Computed values

Within r²SCAN ΔSCF on r²SCAN+rVV10 geometries, a Ta atom (in C8H24N4Ta; bonded to 4 N, and to 2 O of the surface) of the adsorbed product of the step O-H* + Ta(NMe2)5 → O-Ta(NMe2)4* + HNMe2 on hydroxylated monoclinic HfO2(-111), with 2.3 terminal OH, 2.3 bridging OH and 2.3 H2O per nm² (coverage 0.76 per nm²) (remark: not checked against measurements; the product may have lower forms; less sure for a transition metal in a compound) is found to have a Ta 4f7/2 binding energy shift with respect to the Ta atom bonded to 5 N in Ta(NMe2)5 vapour of 0.82 eV, an initial-state part of the Ta 4f7/2 shift (relative to Ta bonded to 5 N in gaseous Ta(NMe2)5) of 1.69 eV and a final-state (screening) part of the Ta 4f7/2 shift (relative to Ta bonded to 5 N in gaseous Ta(NMe2)5) of -0.87 eV.